Task: estimate the r²SCAN result for Ti_Ga substitutional defect in the Ga core of a pure-edge Lomer dislocation in gallium arsenide GaAs (F-43m) (Burgers vector 1/2⟨110⟩, line along ⟨110⟩, glide plane (001), core structure: 5/7 ring, one defect per 16.0 Å of line) (remark: the crystal between the cell's cores is strongly sheared).
Answer: shortest interatomic distance from Ti in the bulk crystal (charge state 0) 2.51 angstrom, Lowdin charge of Ti, bulk defect in charge state 0 0.92 e, Hirshfeld magnetic moment of Ti in the bulk in charge state 0 0.88 μB and ΔV_rel (bulk, q = 0) 5.9 Å^3